Simulation summary

SnSSe-on-HfSe2 bilayer with the SnSSe layer ordered Se-Sn-S upward, in the intermediate stacking midway between AbC AcB and AbC BaC, stacking listed bottom to top, anions in uppercase, layers strained to a common in-plane lattice constant by HSE06-D3(BJ) on r2SCAN+rVV10 geometries (remark: not checked against measurements) → potential step (top vacuum minus bottom vacuum) -317.1 mV